Computed values

Compound & Space group & System & Theory & Remark & Result \\
\hline
La$_{3}$RhAg$_{2}$In$_{3}$ & No. 157 & Sn$_\text{In}$ center, 1 of 9 replaced & BEEF-vdW & - & substitution energy -0.43 eV \\
BaMg$_{2}$AgSi(100) surface & No. 107 & film thickness 4.5 Å & DFT (r2SCAN) & - & mean nearest-neighbour (NN) spacing 2.746 angstrom; slab thickness between the outermost nuclei 3.507 angstrom; min. internuclear distance 2.579 angstrom \\
HfCrFeAl(110) surface & No. 216 & film thickness 4.3 Å & DFT (r2SCAN) & - & maximum spin magnetic moment on a single atom 3.493 Bohr magnetons \\
BeCd$_{3}$S$_{2}$Te$_{2}$ & No. 160 & - & DFT (r2SCAN) & - & V/N 27.0 A^3/atom \\
ScAuCuGa(110) surface & No. 216 & film thickness 11.2 Å & hybrid DFT (HSE06) & doubtful: it includes the strain energy of another functional's geometry & surface energy 1.25 J/m² \\
CaRhBi(010) surface & No. 62 & film thickness 7.0 Å & rev-vdW-DF2 & doubtful: it includes the strain energy of another functional's geometry & surface energy 0.96 J/m² \\
InGaAsSb(110) surface & No. 17 & film thickness 17.3 Å & PBEsol+D3(BJ) & doubtful: it includes the strain energy of another functional's geometry & surface energy 0.76 J/m² \\
ordered Sr$_{0.125}$Ca$_{0.875}$ & No. 225 & Na$_\text{Sr}$ center, 1 of 4 replaced & r2SCAN-L & doubtful: it includes the strain energy of another functional's geometry & substitution energy 0.15 eV \\
Na$_{3}$LiH$_{12}$Si$_{8}$O$_{24}$ & No. 1 & - & DFT (r2SCAN) & - & density ρ 2.280 g/cm³; mean nearest-neighbour (NN) spacing 1.398 angstrom; unit cell dimension a 7.076 angstrom; b-axis lattice constant 8.619 angstrom; unit-cell edge length c 9.761 angstrom; average distance from Na to its 5 nearest neighbors 2.368 angstrom \\
Au5Ag4 & I4/mmm & Hg substituting for Au (next to 4 Ag and 8 Au), 1 in 15 & DFT (r2SCAN) & doubtful & substitution energy 0.30 eV \\
OsHBr$_{2}$Cl$_{4}$ & No. 12 & - & r2SCAN+D3(BJ) & - & ΔH$_{f}$ -0.53 eV atom⁻¹ \\
CoCu$_{2}$Al(010) surface & No. 12 & film thickness 8.1 Å & hybrid DFT (HSE06) & doubtful: it includes the strain energy of another functional's geometry & surface energy 1.60 J/m² \\